We ran HSE06 at r2SCAN's lattice on a Si–Ta defect pair (Si_Hf–Ta_Hf) in m-HfO2 (C1-symmetric defect with net charge 0) and found that its mean distance from Si to 3 O neighbours (for the defect's Si) is 1.674 Å.